formula  functional  remark  result
a-Ta0.89La0.11O2.39  r2SCAN+rVV10  a learned potential made the glass  cv (harmonic, 500 K) 0.347 J/g·K; cv (harmonic, 600 K) 0.360 J/g·K
a-In0.72Mg0.28O1.36  r2SCAN+rVV10  a learned potential made the glass  cv (harmonic, 100 K) 0.176 J/g·K; cv (harmonic, 150 K) 0.265 J/g·K; cv (harmonic, 200 K) 0.333 J/g·K; cv (harmonic, 250 K) 0.382 J/g·K; cv (harmonic, 300 K) 0.416 J/g·K; cv (harmonic, 400 K) 0.459 J/g·K
amorphous In64Sn18Zn13Si5 oxide  r2SCAN+rVV10  a learned potential made the glass  cv (harmonic, 500 K) 0.443 J/g·K; cv (harmonic, 600 K) 0.457 J/g·K
amorphous In50Hf30Ga20 oxide  r2SCAN+rVV10  a learned potential made the glass  cv (harmonic, 500 K) 0.394 J/g·K; cv (harmonic, 600 K) 0.406 J/g·K
amorphous Zn79In13Mg8 oxide  r2SCAN+rVV10  a learned potential made the glass  cv (harmonic, 100 K) 0.225 J/g·K; cv (harmonic, 150 K) 0.322 J/g·K; cv (harmonic, 200 K) 0.395 J/g·K; cv (harmonic, 250 K) 0.447 J/g·K; cv (harmonic, 300 K) 0.483 J/g·K; cv (harmonic, 400 K) 0.528 J/g·K
a-Si-H-N (20 at.% H and 6 at.% N, balance Si, 2.265 g/cc)  r2SCAN+rVV10  a learned potential made the glass  cv (harmonic, 500 K) 0.948 J/g·K; cv (harmonic, 600 K) 0.988 J/g·K
a-C-H-Si (25 at.% H and 18 at.% Si, balance C, 2.700 g/cc)  r2SCAN+rVV10  a learned potential made the glass; the glass is under strong stress  cv (harmonic, 500 K) 1.23 J/g·K; cv (harmonic, 600 K) 1.38 J/g·K
a-C-H (33.3 at.% H, balance C, 1.8 g/cc)  r2SCAN+rVV10  a learned potential made the glass  cv (harmonic, 100 K) 0.215 J/g·K; cv (harmonic, 150 K) 0.385 J/g·K; cv (harmonic, 200 K) 0.567 J/g·K; cv (harmonic, 250 K) 0.754 J/g·K; cv (harmonic, 300 K) 0.942 J/g·K; cv (harmonic, 400 K) 1.29 J/g·K
a-Hf0.31Al0.3Ti0.21Y0.18O1.76  r2SCAN+rVV10  a learned potential made the glass  cv (harmonic, 100 K) 0.158 J/g·K; cv (harmonic, 150 K) 0.250 J/g·K; cv (harmonic, 200 K) 0.325 J/g·K; cv (harmonic, 250 K) 0.382 J/g·K; cv (harmonic, 300 K) 0.425 J/g·K; cv (harmonic, 400 K) 0.481 J/g·K
amorphous silicon yttrium oxynitride (Y/(Si+Y) = 0.1, N/(N+O) = 0.48)  r2SCAN+rVV10  a learned potential made the glass  cv (harmonic, 500 K) 0.871 J/g·K; cv (harmonic, 600 K) 0.930 J/g·K
amorphous Hf51Sr30Zr19 oxide  r2SCAN+rVV10  a learned potential made the glass  cv (harmonic, 500 K) 0.377 J/g·K; cv (harmonic, 600 K) 0.388 J/g·K
amorphous Ge36Sb32Te32  r2SCAN+rVV10  a learned potential made the glass  cv (harmonic, 500 K) 0.232 J/g·K; cv (harmonic, 600 K) 0.233 J/g·K
a-C-H (48 at.% H, balance C, 1.693 g/cc)  r2SCAN+rVV10  a learned potential made the glass  cv (harmonic, 500 K) 1.81 J/g·K; cv (harmonic, 600 K) 2.09 J/g·K
a-In0.14Te0.86  r2SCAN+rVV10  a learned potential made the glass  cv (harmonic, 100 K) 0.169 J/g·K; cv (harmonic, 150 K) 0.184 J/g·K; cv (harmonic, 200 K) 0.190 J/g·K; cv (harmonic, 250 K) 0.193 J/g·K; cv (harmonic, 300 K) 0.194 J/g·K; cv (harmonic, 400 K) 0.196 J/g·K
a-Ge–Si–Se (20 at.% Ge, 50 at.% Si and 30 at.% Se)  r2SCAN+rVV10  a learned potential made the glass  cv (harmonic, 100 K) 0.234 J/g·K; cv (harmonic, 150 K) 0.311 J/g·K; cv (harmonic, 200 K) 0.362 J/g·K; cv (harmonic, 250 K) 0.395 J/g·K; cv (harmonic, 300 K) 0.416 J/g·K; cv (harmonic, 400 K) 0.440 J/g·K
a-Si0.75La0.11Mg0.08K0.06O1.775  r2SCAN+rVV10  a learned potential made the glass  cv (harmonic, 100 K) 0.251 J/g·K; cv (harmonic, 150 K) 0.377 J/g·K; cv (harmonic, 200 K) 0.480 J/g·K; cv (harmonic, 250 K) 0.565 J/g·K; cv (harmonic, 300 K) 0.634 J/g·K; cv (harmonic, 400 K) 0.739 J/g·K
amorphous silicon zirconium oxynitride (Zr/(Si+Zr) = 0.11, N/(N+O) = 0.76)  r2SCAN+rVV10  a learned potential made the glass  cv (harmonic, 500 K) 0.854 J/g·K; cv (harmonic, 600 K) 0.914 J/g·K
a-Hf0.67Si0.14Ba0.13Al0.06O1.84  r2SCAN+rVV10  a learned potential made the glass  cv (harmonic, 100 K) 0.133 J/g·K; cv (harmonic, 150 K) 0.192 J/g·K; cv (harmonic, 200 K) 0.240 J/g·K; cv (harmonic, 250 K) 0.276 J/g·K; cv (harmonic, 300 K) 0.303 J/g·K; cv (harmonic, 400 K) 0.339 J/g·K
Co0.69Nb0.17W0.14 amorphous alloy  r2SCAN  a learned potential made the glass  cv (harmonic, 500 K) 0.296 J/g·K; cv (harmonic, 600 K) 0.298 J/g·K
amorphous Si56B25Ge10Li9 oxide  r2SCAN+rVV10  a learned potential made the glass  cv (harmonic, 500 K) 0.974 J/g·K; cv (harmonic, 600 K) 1.04 J/g·K
W–Si amorphous alloy (90 at.% W and 10 at.% Si)  r2SCAN  a learned potential made the glass; some cells are partly ordered  cv (harmonic, 100 K) 0.101 J/g·K; cv (harmonic, 150 K) 0.121 J/g·K; cv (harmonic, 200 K) 0.131 J/g·K; cv (harmonic, 250 K) 0.137 J/g·K; cv (harmonic, 300 K) 0.140 J/g·K; cv (harmonic, 400 K) 0.143 J/g·K
amorphous W64N36  r2SCAN  a learned potential made the glass  cv (harmonic, 100 K) 0.0969 J/g·K; cv (harmonic, 150 K) 0.125 J/g·K; cv (harmonic, 200 K) 0.144 J/g·K; cv (harmonic, 250 K) 0.158 J/g·K; cv (harmonic, 300 K) 0.168 J/g·K; cv (harmonic, 400 K) 0.180 J/g·K
a-Ge0.19Te0.43S0.38  r2SCAN+rVV10  a learned potential made the glass; the alloy has partly unmixed  cv (harmonic, 500 K) 0.300 J/g·K; cv (harmonic, 600 K) 0.302 J/g·K
a-Si0.07Sb0.32Te0.61  r2SCAN+rVV10  a learned potential made the glass  cv (harmonic, 100 K) 0.170 J/g·K; cv (harmonic, 150 K) 0.188 J/g·K; cv (harmonic, 200 K) 0.196 J/g·K; cv (harmonic, 250 K) 0.201 J/g·K; cv (harmonic, 300 K) 0.203 J/g·K; cv (harmonic, 400 K) 0.206 J/g·K
Fe0.74Si0.1B0.16 amorphous alloy  r2SCAN  a learned potential made the glass  cv (harmonic, 100 K) 0.234 J/g·K; cv (harmonic, 150 K) 0.339 J/g·K; cv (harmonic, 200 K) 0.402 J/g·K; cv (harmonic, 250 K) 0.442 J/g·K; cv (harmonic, 300 K) 0.468 J/g·K; cv (harmonic, 400 K) 0.498 J/g·K
amorphous aluminum silicon hafnium zirconium oxynitride (Si/(Al+Si+Hf+Zr) = 0.31, Hf/(Al+Si+Hf+Zr) = 0.21, Zr/(Al+Si+Hf+Zr) = 0.09, N/(N+O) = 0.44)  r2SCAN+rVV10  a learned potential made the glass  cv (harmonic, 500 K) 0.589 J/g·K; cv (harmonic, 600 K) 0.620 J/g·K
Co0.83P0.17 amorphous alloy  r2SCAN  a learned potential made the glass  cv (harmonic, 500 K) 0.444 J/g·K; cv (harmonic, 600 K) 0.449 J/g·K
a-Si0.52La0.35Al0.13O1.76  r2SCAN+rVV10  a learned potential made the glass  cv (harmonic, 500 K) 0.606 J/g·K; cv (harmonic, 600 K) 0.636 J/g·K
a-Al0.84Nb0.16O1.66  r2SCAN+rVV10  a learned potential made the glass  cv (harmonic, 500 K) 0.872 J/g·K; cv (harmonic, 600 K) 0.916 J/g·K
a-Si0.67P0.2Zr0.13O2.1  r2SCAN+rVV10  a learned potential made the glass  cv (harmonic, 500 K) 0.867 J/g·K; cv (harmonic, 600 K) 0.923 J/g·K
a-Si0.5B0.45Li0.05O1.7  r2SCAN+rVV10  a learned potential made the glass; the cells have voids  cv (harmonic, 500 K) 1.08 J/g·K; cv (harmonic, 600 K) 1.17 J/g·K
a-Si0.4Al0.31Hf0.29O1.845  r2SCAN+rVV10  a learned potential made the glass  cv (harmonic, 500 K) 0.583 J/g·K; cv (harmonic, 600 K) 0.614 J/g·K